1. amorphous Ga-Zn oxide (Ga:Zn = 1:5), O atom (bonded to 1 Ga and 3 Zn; 2.90 Å from the defect) at an O vacancy holding one H (charge +1; as H on metal; the missing O was bonded to 4 Zn; nearest metals Zn at 1.7 Å, Zn at 2.1 Å, Zn at 2.7 Å, Zn at 2.7 Å and Ga at 3.2 Å): HSE06 on r2SCAN geometries (remark: such values missed their lab check; a learned potential made the glass) ¹⁷O quadrupole coupling C_Q (eQV_zz/h) 2.47 MHz
2. monoclinic HfO2, Al-N pair (AlHf–NO), defect charge +3, O site with CN = 3, C1 point symmetry: r²SCAN shortest N–O bond length at the defect 1.305 Å, average distance between the defect Al atom and 3 neighboring O atoms 1.843 Å, net integrated spin magnetization 1 Bohr magnetons
3. In-Ga-Zn oxide (amorphous, 5:1:3 metal atomic ratio), In atom (bonded to 5 O; 3.68 Å from the defect) at an O vacancy (charge 0; the missing O was bonded to 3 In and 1 Zn; nearest metals In at 1.7 Å, In at 1.9 Å, Zn at 2.2 Å, In at 2.7 Å and In at 3.5 Å): HSE06 on r2SCAN geometries (remark: such values missed their lab check, which had only other elements; a learned potential made the glass) ¹¹⁵In NQCC (C_Q) -178 MHz
4. amorphous InGaZnO4 of low density (4.75 g/cm³), Ga atom (bonded to 4 O; 3.32 Å from the defect) at an O vacancy (charge 0; the missing O was bonded to 1 In and 2 Zn; nearest metals In at 2.0 Å, Zn at 2.2 Å, Zn at 2.6 Å, Ga at 3.1 Å and Ga at 3.3 Å): r²SCAN (remark: not checked against measurements; a learned potential made the glass; includes a lasting rearrangement of the glass; with the core hole its sign may differ) initial-state gallium 1s core-electron binding energy minus its mean value in the film without defects -0.33 eV, defect-induced initial-state shift in the Ga 1s binding energy of the same atom -0.10 eV